Computed values

With r2SCAN, we obtain for RuZn (#129) a L* of 84, an a* (CIELAB colour) of 1, a CIELAB yellow-blue coordinate b* of -2 and a CIELAB chroma of 2.

Calculations on Sc5Ga6Al (#71) with r2SCAN yield a density of electronic states at εF of 0.47 per eV per atom.

With r2SCAN, we obtain for Ru2HfAl (#123) (remark: metallic, and in good metals electrons carry most of the heat) a Pugh's ductility index (B/G) of 2.16, a longitudinal sound velocity of 5.53 km/s, a transverse wave speed cT of 2.96 km/s, an average sound speed v_avg of 3.30 km/s, a Debye temp. of 398 K and a theoretical minimum κL of 1.0 W/m-K.

Calculations on BaCrF5 (#19) with r2SCAN+U yield a mean combined spin moment of each Cr atom and the polarization it induces of 3 Bohr magnetons.

Calculations on GdTiO3Cl (C2/m) with r2SCAN yield a Gd-site Vzz of -20.1 ×10²¹ V/m², a Gd quadrupolar asymmetry parameter ηQ of 0.51, an unsigned quadrupole coupling constant (QCC) of Gd of 617 MHz, a position of the highest-frequency peak in the gadolinium NQR spectrum of 322 MHz, a Ti-site Vzz of 3.86 ×10²¹ V/m² and a Ti quadrupolar asymmetry parameter ηQ of 0.47.

With r2SCAN, we obtain for ErRhSn (P-62m) a mean ε2 over 800–2500 nm (interband only, no Drude term) of 21.

Calculations on Na5NbS4Cl2 (Amm2) with r2SCAN+rVV10 shifted to the HSE06 gap yield a real part of the refractive index for E ∥ a at 589 nm of 2.01, a refractive index at 589 nm for light polarized along b of 2.07 and a real part of the refractive index for E ∥ c at 589 nm of 2.08.

With r2SCAN, we obtain for Cu3Si (Fm-3m) a single-crystal elastic constant C11 of 161 GPa, a single-crystal elastic constant C12 of 163 GPa and a single-crystal elastic constant C44 of 102 GPa.

Calculations on Sc2VAl3 (#166) with r2SCAN yield a ΔEf of -0.47 eV/atom.

Calculations on GaSbO3 (#9) with r2SCAN yield an effective mass of electrons at an angle of 13° to the crystallographic c axis of 0.48 mₑ, an electron effective mass along b of 0.50 mₑ and an effective mass of conduction electrons along a direction inclined 13° to the reciprocal lattice vector a* of 1.1 mₑ.

Calculations on Zr12Zn3Al (#123) with r2SCAN yield a ρ × λ (worst axis) of 16.7 ×10⁻¹⁶ Ω m².

With r2SCAN+rVV10, we obtain for (AsCl4)(AsF6) (P4/n) an As–F nearest-neighbor distance of 1.72 Å and an As–Cl nearest-neighbor distance of 2.07 Å.

With r2SCAN+U+rVV10, we obtain for KTl2WCl8 (#10) a net magnetic moment μ of 0.00 μB per atom.

With r2SCAN, we obtain for MnPd5In4 (P4/mmm) a volume of 16.9 Å³ per atom.

Calculations on Mg3Rh2Pt (#65) with r2SCAN yield a real part of the dielectric function at 633 nm of -8.6 and an Im(ε) at 633 nm of 17.

With r2SCAN, we obtain for ZrCo4As2 (#136) a ΔEf of -0.40 eV/atom.

Calculations on Gd2Te3 (gadolinium(III) telluride) (#62) with r2SCAN+rVV10 yield a single-crystal elastic constant C11 of 106 GPa, a single-crystal elastic constant C12 of 36.6 GPa, a single-crystal elastic constant C13 of 40.1 GPa, a single-crystal elastic constant C22 of 97.3 GPa, a single-crystal elastic constant C23 of 37.9 GPa and a single-crystal elastic constant C33 of 76.1 GPa.

Calculations on Mn2FeGe (P4/mmm) with r2SCAN yield a ρ × λ (worst axis) of 20.6 ×10⁻¹⁶ Ω m².

With r2SCAN, we obtain for SrPdCuGa2 (#119) a width of the hyperbolic region of 0.00 eV and a mean ε2 over 800–2500 nm (interband only, no Drude term) of 31.

Calculations on Sc6Co2Pd (#71) with r2SCAN yield a net magnetic moment μ of 0.00 μB per atom.

With r2SCAN, we obtain for ScZr2NiCu2In3 (Amm2) a volume of 18.1 Å³ per atom.

With r2SCAN+rVV10, we obtain for CsNiPaS3 (#11) a volume magnetization μ0M of 0.004 T and a degree of spin polarisation at the Fermi energy of 68 %.

With r2SCAN, we obtain for Y2ZrIr4Ge3 (#115) an Y 4d partial density of states at the Fermi level per eV per Y atom of 0.48, a Zr 4d partial density of states at the Fermi level per eV per Zr atom of 0.60, an Ir 5d partial density of states at the Fermi level per eV per Ir atom of 0.30, a Ge 4s partial density of states at the Fermi level per eV per Ge atom of 0.033 and a Ge 4p partial density of states at the Fermi level per eV per Ge atom of 0.27.

Calculations on Na3Cd2SbO6 (#12) with r2SCAN yield a single-crystal elastic constant C46 of -6.8 GPa.